DFT results

When InAl2NSb2 [I-4m2] is calculated with DFT (PBEsol), the density of states within about 0.2 eV of the Fermi level is 0.368 states/eV per atom. When Nb is calculated with DFT (PBEsol), the density of states within about 0.2 eV of the Fermi level is 1.502 states/eV per atom and the mean Fermi velocity is 5.656 10⁵ m/s. When BiSbTe3 [R3m] is calculated with rev-vdW-DF2, the density of states within about 0.2 eV of the Fermi level is 0.297 states/eV per atom. When BaCaNb2O6 [P4/mmm] (+5.4% shear strain between [001] and [110]) is calculated with DFT (PBEsol), the density of states within about 0.2 eV of the Fermi level is 0.238 states/eV per atom, the energy relative to the unstrained cell is 6.769 meV/atom and the shear stress is 3.091 GPa. We ran DFT-LDA on CdSn2As2 [R-3m] and found that its density of states within about 0.2 eV of the Fermi level is 0.277 states/eV per atom. We ran DFT (PBE) on Mg2LiPd [Fm-3m] (keeping the Mg2PtPd lattice) and found that its density of states within about 0.2 eV of the Fermi level is 0.389 states/eV per atom and its mean Fermi velocity is 8.437 10⁵ m/s. When RuPdPtNi [Pmmm] (keeping the RuCoPtNi lattice) is calculated with vdW-DF-cx, the density of states within about 0.2 eV of the Fermi level is 1.322 states/eV per atom, the mean Fermi velocity is 3.310 10⁵ m/s and the largest spin moment on one atom is 0.000 μB. When WS3 [Imma] (+1% (010) biaxial strain) is calculated with DFT (PBEsol), the density of states within about 0.2 eV of the Fermi level is 0.571 states/eV per atom, the energy relative to the unstrained cell is 1.944 meV/atom and the mean in-plane stress, positive in tension is 1.859 GPa. When a two-dimensional crystal of TiSe2 (+1% in-plane biaxial strain) is calculated with DFT (PBEsol), the density of states within about 0.2 eV of the Fermi level is 0.287 states/eV per atom, the energy relative to the unstrained cell is 1.455 meV/atom and the mean in-plane stress, positive in tension is 0.694 N/m. We ran DFT (PBE) on Ba2SbVO6 [Fm-3m] and found that its density of states within about 0.2 eV of the Fermi level is 0.550 states/eV per atom, its spin polarisation near the Fermi level is 99.93 % and its largest spin moment on one atom is 1.520 μB. When HfTe2 [P-3m1] (-2% (0001) biaxial strain) is calculated with DFT-LDA, the density of states within about 0.2 eV of the Fermi level is 0.329 states/eV per atom and the mean Fermi velocity is 5.731 10⁵ m/s. We ran DFT (PBEsol) on Ba2FeTeO6 [Fm-3m] (remark: doubtful) and found that its density of states within about 0.2 eV of the Fermi level is 0.159 states/eV per atom and its spin polarisation near the Fermi level is -81.25 %. We ran revPBE+SOC on TaTi3Si4 [Pmmm] (uniaxial strain ε = +3% along [100]) and found that its density of states within about 0.2 eV of the Fermi level is 0.605 states/eV per atom. When Ti2ZrMoC4 [P2/m] is calculated with LAK, the density of states within about 0.2 eV of the Fermi level is 0.360 states/eV per atom. We ran r2SCAN meta-GGA on ZrTi2Nb2N5 [R3m] (remark: doubtful: the k-mesh, or the interpolation on it, may be too coarse) and found that its density of states within about 0.2 eV of the Fermi level is 0.430 states/eV per atom. When CoSbO4 [I-4m2] is calculated with DFT-LDA, the density of states within about 0.2 eV of the Fermi level is 0.420 states/eV per atom and the spin polarisation near the Fermi level is -53.81 %.